Within GGA-PBEsol, Al_Si (6-fold site) in SnGe3Si2N8 (R3m) (1 in every 4 substituted) is found to have a substitution energy E_sub of 1.04 eV.